RPBE//rev-vdW-DF2 run on NH2N* → NH2* + N* on Ru(10-15) (remark: not checked against measurements) finished: Δ_rE for separately adsorbed species = -2.25 eV